Calculated properties

Crystal & Theory & Remark & Nearest-neighbor Cu distance at the step foot [Å] & Bader charge at the step's foot [e] & Hirshfeld spin moment, absolute value, at the step's foot [μB] \\
\hline
a single W adatom at a B step (with a triangular microfacet) of Cu(111) & r2SCAN+rVV10 & the adatom is metastable, as it's lower once it enters or rearranges the surface; functionals disagree on its spin & 2.51 & 0.35 & 2.92 \\